Simulation summary

At the HSE06 level, Ag2Cu2AlInGa2Se4Te4 (C2) shows a mixing enthalpy with respect to C2 AgCuAlGaSe2Te2 and C2 AgCuInGaSe2Te2 of 3.777 meV per atom.